GGA-PBEsol gives SrMgC2O6 (R-3) a static dielectric constant of 9.
GGA-PBEsol gives rhombohedral Sr2MgN6C6O6 (No. 148) a static dielectric constant of 9.
GGA-PBEsol predicts that RbSrCO3F (P-6m2) (+2% biaxial strain in the (10-10) plane, other dimensions held) has a static dielectric constant of 9.
r²SCAN+D3(BJ)-ATM gives hexagonal BiTeF (No. 186) a static dielectric constant of 38.
r²SCAN gives epsilon-Bi2O3 (No. 56) a static dielectric constant of 31. When Bi2O3 (P21/c) is measured, the static permittivity is 18.2 (298 K, at 2 MHz).
r²SCAN predicts that monoclinic ordered Al1.5In0.5S3 (No. 8) ((001) in-plane biaxial strain of +3%) has a static dielectric constant of 7.
GGA-PBEsol gives tetragonal AgBiF4 (No. 141) a static dielectric constant of 25.
GGA-PBEsol gives tetragonal CaWO4 (No. 88) ((001) in-plane biaxial strain of -0.75%) a static dielectric constant of 12. As measured, unstrained CaWO4 (I41/a) has a static permittivity of 10 (ceramic, microwave frequency, sintered 1150 C).